We ran HSE06 on r2SCAN geometries on a Zn atom (bonded to 4 O; 3.09 Å from the defect) at an O vacancy (charge +2; the missing O was bonded to 1 In, 1 Ga and 1 Zn; nearest metals In at 2.2 Å, Zn at 2.3 Å, Ga at 2.8 Å, Zn at 3.1 Å and Zn at 3.4 Å) in a-InGaZnO (In:Ga:Zn = 1:1:4) (remark: such values missed their lab check; a learned potential made the glass; the sign means little, as η is near 1) and found that its ⁶⁷Zn quadrupole coupling constant (C_Q) is -19.8 MHz. We ran r2SCAN on a regular As-As bond near the Al2O3/As-terminated In0.5Ga0.5As(001) interface (1.2 Å into the In0.5Ga0.5As from interface 1, the upper As-terminated (001) face of In0.5Ga0.5As against Al2O3, total charge 0, reaction: among the atoms of As-As + H2, a step that breaks As-As and H-H and forms As-H and As-H) (remark: one path at one site in one model; a more direct path may be much lower; not checked against measurements) and found that its TS energy referenced to the separated reactants, neutral site and gas-phase H2 is 1.17 eV. When a 3C-SiC crystal (F-43m) with 3.0×10²¹ bismuth atoms per cubic centimeter incorporated on 6.25% of its silicon sites (periodic dopants in the neutral charge state, lattice vectors of the r2SCAN-relaxed undoped host, spin-orbit effects omitted) is calculated with r2SCAN (remark: the same calculation in HSE06 missed its lab check), the calculated doped-minus-undoped band gap difference using the host-like band edges is 0.052 eV. When substitutional Ce on the Al site at the 180° domain wall lying in the (11-20) plane of wurtzite AlN (defect in the +1 charge state, armchair inversion domain wall, 1 defect/107 Å² of wall) is calculated with HSE06 on r2SCAN+rVV10 geometries (remark: not checked against measurements; uncorrected for its images' field, which can attract the wall), the domain-wall binding energy of the defect (positive = bound) is 0.061 eV and the absolute value of the defect energy difference between the two domains is 0.000 eV. When CH3 adlayer on the Ni-terminated δ-Ni2Si(100) surface (lattice parameters b < a < c) (1.05 nm² of surface per periodic cell) is calculated with optB88-vdW//rev-vdW-DF2 (remark: not checked against measurements), the mean adsorption energy per adsorbate at 1.0 per nm² (negative values mean binding) is -2.10 eV, the mean adsorption energy per adsorbate at 3.8 per nm² (negative values mean binding) is -2.08 eV, the mean adsorption energy per adsorbate at 5.7 per nm² (negative values mean binding) is -2.00 eV, the mean adsorption energy per adsorbate at 6.7 per nm² (negative values mean binding) is -1.98 eV, the mean adsorption energy per adsorbate at 7.6 per nm² (negative values mean binding) is -1.94 eV and the mean adsorption energy per adsorbate at 8.6 per nm² (negative values mean binding) is -1.83 eV. We ran optB88-vdW//rev-vdW-DF2 on SiClCH3(a) → CH3(a) + SiCl(a) on the iridium (111) surface (remark: the same calculation in rev-vdW-DF2 missed its lab check) and found that its activation energy from the adsorbed reactant is 0.68 eV. We ran PBEsol ΔSCF on r2SCAN+rVV10 geometries on a surface Al atom (bonded to 6 Ru and 3 Al, and to Cl of the adsorbate; level with the adsorbate-free surface's top heavy atom; one of 2 alike) beside reacted GaCl3 (split into ClGa (on Ru) and 2 × Cl (on Al and Ru)) on clean RuAl(110) (areal coverage of 1.00 per square nanometer) (remark: its lab check passed, but had no case like this; its calibration, in a metal, may not carry over; other products may be lower) and found that its Al 2p3/2 binding energy (referenced to the Fermi level, calibrated to one measured line) is 72.31 eV. When an O atom (neighbours Zn at 1.87 Å (which has 4 O), In at 2.05 Å (5 O), In at 2.07 Å (6 O); 2.4 Å from the defect) at interstitial H (charge -1; as H on metal; nearest metals Ga at 1.6 Å, Zn at 2.1 Å, In at 2.7 Å, Zn at 3.2 Å and Ga at 3.3 Å) in amorphous In-Ga-Zn oxide (In:Ga:Zn = 1:3:6) is calculated with HSE06 ΔSCF on r2SCAN geometries (remark: not checked against measurements; a learned potential made the glass; usually not the lowest form at this charge; includes a lasting rearrangement of the glass; without the cell's charged background, about 0.2 eV higher per unit of positive charge), the O 1s binding energy relative to the average for oxygen in the defect-free film is -0.84 eV. We ran r2SCAN+rVV10 on a free-standing (100) film of 6 cation layers cut from antipolar orthorhombic (Pbca) Hf0.5Zr0.5O2 (indexed on a 10.0 × 5.2 × 5.1 Å cell, Hf and Zr in alternate planes, in-plane lattice relaxed, with areas as cut, bare) (remark: not checked against measurements) and found that its cation interlayer distance d_1,2, counted from the surface and averaged over the two sides of the slab is 2.255 Å, its cation interlayer distance d_2,3, counted from the surface and averaged over the two sides of the slab is 2.700 Å and its cation interlayer distance d_3,4, counted from the surface and averaged over the two sides of the slab is 2.303 Å. We ran harmonic transition-state theory on r2SCAN+rVV10//rev-vdW-DF2 on the decomposition of surface-bound CH3CH(CH3)CH3 to surface-bound CH3C(CH3)CH3 and hydrogen adatom on Ru(10-11) (remark: the same calculation in rev-vdW-DF2 missed its lab check on barriers) and found that its log10 of the rate constant of the forward reaction in s⁻¹ at 200 °C is 6.3, its log10 of the rate constant of the forward reaction in s⁻¹ at 300 °C is 7.3, its log10 of the rate constant of the forward reaction in s⁻¹ at 400 °C is 8.1, its log10 of the site-normalized backward rate constant in s⁻¹ at unit coverages, 300 °C is 5.2 and its log10 γ at 300 °C, γ = reaction probability per gas-surface collision is -1.8. We ran LAK on r2SCAN geometries on an In atom (bonded to 5 O at 2.04 to 2.20 Å) in InGaZnO4 in a low-density amorphous state at 5.24 g/cm³ (defect-free quenched configuration #7) (remark: such values missed their lab check, which had only other elements; a learned potential made the glass; the sign means little, as η is near 1) and found that its C_Q(¹¹⁵In) is -195 MHz. We ran r2SCAN on a Zn atom (bonded to 4 O; 3.68 Å from the defect) at interstitial H (charge -1; as H on metal; nearest metals Zn at 1.6 Å, Zn at 1.8 Å, Zn at 1.9 Å, Zn at 3.3 Å and Zn at 3.4 Å) in amorphous gallium zinc oxide with an atomic Ga:Zn ratio of 1:5 (remark: such values missed their lab check; a learned potential made the glass; usually not the lowest form at this charge) and found that its ⁶⁷Zn quadrupole coupling constant (C_Q) is -17.3 MHz and its asymmetry parameter η of the electric field gradient tensor is 0.84. We ran DD-PBE0 + transition-state theory with r2SCAN prefactors on amorphous indium gallium oxide (In:Ga = 2:1 in atomic ratio) with interstitial hydrogen (mean of the values at the individual sites) (remark: a learned potential made the glass; not checked against measurements; in r2SCAN it would probably ionise first at some sites) and found that its log10 rate constant (s⁻¹) at 100 °C for M–H → M′–H transfer over the lowest barrier, q = -1 is 2.5, its log10 rate constant (s⁻¹) at 250 °C for M–H → M′–H transfer over the lowest barrier, q = -1 is 5.6 and its log10 rate constant (s⁻¹) at 400 °C for M–H → M′–H transfer over the lowest barrier, q = -1 is 7.2. We ran r2SCAN+rVV10 on HfCl4 adsorbed on a full inhibitor layer of acetic acid (bound by AcOH → C2H3O2* + ½ H2; 5.6 per nm²) on bare TiN(100) (1.78 nm² cell) (remark: not checked against measurements) and found that its molecular E_ads, negative for exothermic adsorption is -0.39 eV. We ran B3LYP-D4/C-PCM on the third transition state in the aqueous cleavage of the B-N bond of B(NH2)(OH)-NHB(NH2)2 (a cluster model of boron nitride) by OH⁻ (3 further explicit waters, etchant at 1 mol/L, associative path; at this point: B-N breaks) and found that its length of the B–N bond to the leaving group is 2.123 Å and its magnitude of the imaginary wavenumber is 277 1/cm. When substitutional Sn on Si sites at the Σ11 (113)[1-10] symmetric tilt grain boundary of fluorite-type CoSi2 (0.94 nm² per solute atom) is calculated with RPBE (remark: not checked against measurements; the fracture surfaces are metastable), the Rice-Wang embrittlement energy per solute atom, signed negative for embrittlers and positive for cohesion enhancers, solute at its lowest-energy site on either fracture surface is -1.40 eV. When the aqueous cleavage of the Si-O bond of Si(OSi(OH)3)F2-OSi(OH)3 (a cluster model of SiO2) by H3PO4 (plus 3 explicit H2O, etchant conc. 1 M, proceeding associatively) is calculated with r2SCAN-D4/SMD//B3LYP-D4 (remark: this method missed its lab check; the change with temperature is unreliable), the common logarithm of the transition-state theory (TST) rate per bond per second in 1 molar etchant at 80 °C is 5.7 and the common logarithm of the transition-state theory (TST) rate per bond per second in 1 molar etchant at 160 °C is 4.9. When the reaction O-H* + HfCp(NMe2)3 → O-Hf(C5H5)(NMe2)2* + HNMe2 (HfCp(NMe2)3 = (cyclopentadienyl)tris(dimethylamido)hafnium) at a full inhibitor layer of butylamine (bound by BuNH2 + OH* → C4H10N* + H2O; 4.2 per nm²), less one molecule per cell, on OH-terminated amorphous HfO2 (6.7 OH nm⁻²) (at a gas pressure of 10 Pa, in a 1.19 nm² simulation cell) is calculated with transition-state theory on ωB97M-V//r2SCAN+rVV10 (remark: not checked against measurements; a surface atom is drawn up, over an unknown barrier; from a constrained structure, not a true saddle; one patch of a glass that a learned potential made; the separated products may be too high; the top may be a constrained point on the way into the layer; with estimated vibrations), the log10(r_net / s⁻¹) per site at 150 °C, competing reactions neglected is -14.8, the log10(r_net / s⁻¹) per site at 250 °C, competing reactions neglected is -13.4 and the log10(r_net / s⁻¹) per site at 350 °C, competing reactions neglected is -12.4. We ran PBE0-D3(BJ) on r2SCAN+rVV10 geometries on one Ar atom in a-SiO2 (normal density, bond-switching model) (passing through a ring of 12 Si and 12 O at one periodic cell's bottleneck, centred 2.53 Å from the nearest atom of the undisturbed structure, closest contact 2.74 Å between Ar of the gas and O of the glass) (remark: the same calculation in r2SCAN+rVV10 missed its lab check on average over such films; the glass is a bond-switching model) and found that its activation energy of permeability (peak of the lowest-barrier path across the glass, gas-phase reference) is 0.43 eV and its diffusion energy barrier ΔE_diff (top of the easiest pathway through the glass, with the lowest-energy site as zero) is 0.67 eV. When tricarbonyl(cycloheptatriene)molybdenum adsorbed on a full inhibitor layer of aniline (bound by aniline → C6H6N* + ½ H2; 2.0 per nm²) on bare tungsten(110) (at a gas pressure of 10 Pa, in a 1.48 nm² simulation cell) is calculated with transition-state theory on optB88-vdW//r2SCAN+rVV10 (remark: not checked against measurements; with estimated vibrations), the log10 of the equilibrium site occupancy (fraction of sites) by the intact molecule at 250 °C, neglecting reactions is -6.4. We ran r2SCAN on scandium-doped ZrO2, antipolar orthorhombic phase (Pbca), 6.25% of cation sites doped, 1.56% of oxygen sites vacant as compensation (Zr30Sc2O63 SQS supercell, one configuration, matched to the polar phase's (001) plane at -2% biaxial strain, own lowest-energy orientation) (remark: not checked against measurements) and found that its calculated VBM–CBM gap (counting any defect levels) is 3.93 eV. When CH3CH(CH3)NCHCH adsorbed on Si-terminated NiSi2(111) is calculated with rev-vdW-DF2 (remark: this method missed its lab check), the formation energy relative to CH4(g), NH3(g) and H2(g) is 3.77 eV. When a Zn atom (bonded to 4 O; 3.41 Å from the defect) at interstitial H (charge -1; as H on metal; nearest metals Zn at 1.5 Å, Ga at 2.1 Å, In at 3.3 Å, Zn at 3.4 Å and Ga at 3.5 Å) in a-InGaZnO (In:Ga:Zn = 1:2:1) is calculated with r2SCAN (remark: such values missed their lab check; a learned potential made the glass; usually not the lowest form at this charge; includes a lasting rearrangement of the glass), the ⁶⁷Zn quadrupole coupling constant (C_Q) is 28.2 MHz and the asymmetry parameter η of the electric field gradient tensor is 0.54. We ran DD-PBE0 on r2SCAN geometries on an extra Ni atom in amorphous Al2O3 (Fermi level at mid-gap) (remark: not checked against measurements; a learned potential made the glass; this method may prefer other sites) and found that its ground-state charge state is 2 e. We ran r2SCAN + T-matrix and Boltzmann transport on a Zr atom occupying a Zn lattice site (ZrZn) in ZnO (charge state +2, free-carrier scattering neglected, defect concentration 1 × 10²⁰ cm⁻³, directionally averaged) (remark: this method missed its lab check on dopants that give free carriers; the defect's scattering is probably a little low; the change in the bonds probably reaches beyond the atoms calculated) and found that its lattice thermal conductivity κ_L at 200 K is 41.6 W m-1 K-1, its lattice thermal conductivity κ_L at 400 K is 22.4 W m-1 K-1 and its lattice thermal conductivity κ_L at 600 K is 15.0 W m-1 K-1. When a free-standing 5.01 nm thick (100) film of Cu (Fm-3m) (28 atomic layers, 300 K, current along [011]) is calculated with r2SCAN (remark: not checked against measurements), the ballistic conductance divided by width (G_b/W) is 75.5 G₀/nm, the area-specific ballistic conductance G_bal/A is 1.17 ×10¹⁵ S/m², the ballistic conductance per unit area normalised by its bulk value is 0.995 and the electrical conductivity normalized to the bulk value for the same constant relaxation time is 0.965. When an O atom (bonded to 4 In; 3.56 Å from the defect) at an O vacancy holding one H (charge -1; as H on metal; the missing O was bonded to 3 In and 1 Zn; nearest metals Zn at 1.6 Å, In at 2.1 Å, In at 2.2 Å, In at 3.6 Å and In at 3.7 Å) in a-InGaZnO (In:Ga:Zn = 4:1:1) is calculated with r2SCAN (remark: not checked against measurements; a learned potential made the glass; it may ionize in a larger cell; metals trap two of the electrons, and in HSE06 such forms are almost never as stable as charge +1; includes a lasting rearrangement of the glass; without the cell's charged background, about 0.2 eV higher per unit of positive charge; with the core hole its sign may differ), the ΔE_B(O 1s, initial state) with respect to the pristine-film O average is -0.39 eV and the O 1s binding energy shift in the initial-state approximation, relative to the same atom without the defect is -0.46 eV. When the reaction La-O + H2O → La-OH + H-O of one molecule with one La-O bond in non-crystalline La2Si2O7 (one typical reaction site, bond length 2.43 Å, first shell of the attacked La: 8 O, of the leaving O: 1 Si and 2 La at 108° and 157° to the bond) is calculated with PBE0-D3(BJ) on r2SCAN+rVV10 geometries (remark: barely checked against measurements; a learned potential made the glass; other bonds change too; probably about 0.2 eV too low, to judge by coupled cluster on molecules; the search is unsure in glasses with a metal), the ΔE‡ (relative to the separated gas molecule and glass) is 0.15 eV and the reaction barrier measured from the molecule's most stable state beside the bond is 0.27 eV. We ran r2SCAN on Fe-doped monoclinic Hf0.5Zr0.5O2 (P21/c) with Fe on 18.8% of cation sites and charge-compensating vacancies on 4.69% of O sites (relaxed lattice parameters and positions (zero stress), one Hf13Zr13Fe6O61 SQS, no configurational averaging) (remark: an electronic state is unsure) and found that its mean static dielectric constant at fixed strain is 19.2, its lowest principal static κ at fixed strain is 16.7, its intermediate principal static dielectric constant (strain-clamped) is 20.3 and its largest principal static dielectric constant at fixed strain is 20.6. When aqueous [Mn(C6H5O7)(H2O)4]⁻ (octahedral, sextet, ligand bound by 2 carboxyl O, protonated at alcohol O; ligand, in any protonation state: citrate) is calculated with ωB97M-V/SMD//B3LYP-D4 with no outer waters, the IAO net charge q(Mn) is 1.45 e, the intrinsic atomic orbital charge on the citrate ligand is -2.59 e, the mean IAO charge of the aqua ligands is 0.04 e, the max q_IAO(H) is 0.431 e and the spin population on Mn is 4.79. When splitting of chemisorbed CCC into adsorbed C2 and adsorbed C on C54-TiSi2(111) terminated by Si is calculated with r2SCAN+rVV10//rev-vdW-DF2 (remark: the same calculation in rev-vdW-DF2 missed its lab check; the surface itself rearranges), the activation energy from the adsorbed reactant is 1.28 eV. When Cr on Al's site in B2 NiAl (Pm-3m) is calculated with PBEsol (remark: not checked against measurements), the change in defect formation energy at -1.5% volumetric strain under hydrostatic deformation is 2 meV, the change in defect formation energy at +1.5% volumetric strain under hydrostatic deformation is -2 meV, the strain-induced change in formation energy, (001) biaxial strain of -2% is -10 meV, the strain-induced change in formation energy, (001) biaxial strain of +2% is -8 meV, the ΔE_f at -1% strain under uniaxial stress along [100] is 0 meV and the ΔE_f at +1% strain under uniaxial stress along [100] is -1 meV.